DFT results

- cubic intermetallic CaNi$_2$ (space group Fd-3m, no. 227), at the lattice parameters of CaPd$_2$: AM05 density of electronic states g(E) within roughly 0.2 eV on either side of the Fermi level 1.056 states/eV per atom, spin polarisation in the vicinity of the Fermi level -29.24 %, maximum atom-resolved spin moment 0.263 Bohr magnetons
- rhombohedral LaScB$_2$S$_6$ (space group R-3, no. 148), at the lattice parameters of LuScB$_2$S$_6$: revTPSS (remark: doubtful: the result may have an error that comes from the set-up or the analysis) average electron effective mass 0.74 m_0
- GaN (space group P63/mmc): r2SCAN meta-GGA theoretical band gap 1.78 eV [lab value: GaN (2H, P63mc): band gap 3.39 eV (300 K)]
- monoclinic YScAl$_2$N$_4$ (yttrium scandium aluminum nitride) (space group P2/m, no. 10), biaxial ε$_∥$ = -0.5%, (001) plane: SevenNet-0 (machine-learned potential) ΔE vs. the undeformed cell 0.718 meV/atom, average in-plane stress (tensile positive) -2.139 GPa
- B2 MnHg: DFT-LDA theoretical band gap 0.00 eV [lab value: band gap 0 eV (metallic, no gap)]
- AlCl3, sheet, +2% biaxial strain in its plane: HSE06@PBE VBM depth below vacuum 9.06 eV
- Sn3ZnO4 (space group Pmm2), +3% biaxial strain in the (001) plane: MACE-MPA-0+D3(BJ) (machine-learned potential) ΔE vs. the undeformed cell 13.88 meV/atom, average in-plane stress (tensile positive) 4.022 GPa
- trigonal WNb$_3$S$_7$Se (space group P3m1, no. 156), under 1.5 GPa pressure: PBE+D3(BJ) length of lattice vector a 3.260 Å, lattice constant c 23.70 Å, volumetric mass density 5.833 g cm⁻³, average distance from each atom to its closest neighbor 2.453 Å, shortest S nearest-neighbour distance 2.425 Å, maximum first-shell S–neighbour separation r$_{max}$ 2.455 Å
- orthorhombic K$_2$AuAs (potassium gold arsenide) (space group Cmcm, no. 63), +2% (001) biaxial strain, out-of-plane dimension fixed: DFT (PBEsol) (remark: doubtful) ε$_s$ 14.2
- orthorhombic BaSrTiSnO$_6$ (space group Pmm2, no. 25): MACE-MPA-0 (machine-learned potential) mean atomic volume 13.6 Å^3/atom
- tetragonal In$_6$GaP$_5$As$_2$ (space group I4mm, no. 107): r2SCAN meta-GGA heat of formation -0.08 eV per atom
- ZnSnO2 (space group P4/nmm): r2SCAN+D3(BJ) volumetric mass density 6.178 g cm⁻³, average distance from each atom to its closest neighbor 2.057 Å, length of lattice vector a 3.848 Å, lattice constant c 7.844 Å, average of the 4 shortest interatomic distances from the Zn site 1.999 Å
- tetragonal intermetallic TiTaCo$_6$ (space group P4/mmm, no. 123), biaxial ε$_∥$ = +3%, (100) plane: EAM (force field) mean atomic volume 12.7 Å^3/atom
- In7GaTeSe7 (space group P3m1): PET-MAD-S 1.6+D3(BJ) (machine-learned potential) heat of formation -0.63 eV per atom
- rhombohedral Pb$_8$S$_6$SeTe (space group R-3m, no. 166): RPBE theoretical smallest direct gap 0.613 eV
- trigonal BaCd$_2$P$_2$ (barium cadmium phosphide) (space group P-3m1, no. 164), biaxial ε$_∥$ = -0.8%, (0001) plane: DFT (PBE) (remark: doubtful) ε$_s$ 23.3